DFT results

hexagonal HMn3O11Rh4 (space group P-6m2) | DFT (r2SCAN) | enthalpy of formation: -1.37 eV/atom
hexagonal S4Si3 (space group P6_222) | r²SCAN+rVV10 | enthalpy of formation: -0.51 eV/atom